Computed values

rev-vdW-DF2 gives the reaction Ru(acac)3* → Ru(CH3C(O)CHC(CH2)O)(acac)2* + H* on Ru(10-15) precovered with 5.9 Al per nm² (1.69 nm² cell, acac: acetylacetonate) (remark: this method missed its lab check on clean surfaces' barriers) a transition-state level on the energy profile, with the gas-phase reactant as zero of -2.80 eV. RPBE//rev-vdW-DF2 gives the dissociation of adsorbed SiHCl₃ into adsorbed SiCl₃ and adsorbed H on the Si-terminated (011) surface of MnP-type RhSi (b < a < c setting) precovered with 7.6 Cl per nm² (surface cell area 1.58 nm²) (remark: the layer rearranges into a higher form than its reference, and a lower one may exist) a transition-state level on the energy profile, with the gas-phase reactant as zero of 2.78 eV. r2SCAN+rVV10//rev-vdW-DF2 predicts that MoCl₅* → MoCl₄* + Cl* on Mo(321) precovered with 10.8 NH/nm² (surface cell area 1.11 nm²) (remark: the same calculation in rev-vdW-DF2 missed its lab check on clean surfaces' barriers; the saddle has no imaginary mode on a rigid slab; the layer rearranges into a higher form than its reference, and a lower one may exist) has a transition-state level on the energy profile, with the gas-phase reactant as zero of -4.11 eV. RPBE//rev-vdW-DF2 predicts that the reaction (CH3)3CNH2* → CH3C(CH2)(CH3)NH2* + H* on Rh(111) precovered with 7.9 CO per nm² (1.01 nm² cell) (remark: any barrier to entering the layer is left out) has a transition-state level on the energy profile, with the gas-phase reactant as zero of 1.20 eV. rev-vdW-DF2 predicts that the reaction HCOOH* → COOH* + H* on Ir(111) precovered with 7.8 CO per nm² (1.03 nm² cell) (remark: this method missed its lab check on clean surfaces' barriers; the layer rearranges into a higher form than its reference, and a lower one may exist; any barrier to entering the layer is left out; the saddle is mainly another motion than the bond's breaking) has a transition-state level on the energy profile, with the gas-phase reactant as zero of 0.24 eV.